Simulation summary

formula & symmetry & method & remark & result \\
\hline
trigonal ZnPbSSe & P3m1, No. 156 & MVS & doubtful & conduction-band effective mass 0.46 m0 \\
tetragonal PbMnRb2S4 & I-42m, No. 121 & r²SCAN & not the ground state & frequency of the highest optical mode at Γ in the computed cell 316.4 cm-1; maximum site-projected spin moment 4.385 Bohr magnetons \\
monoclinic Ca6SeS5 & C2/m, No. 12 & PET-OMAD-S (machine-learned potential) & - & E_f -2.19 eV/atom \\
monoclinic ordered Ba0.5Sr0.5Zn2O3 & C2/m, No. 12 & r2SCAN+D3(BJ) & - & average high-frequency dielectric constant 4.254; direction-averaged n(0) 2.062 \\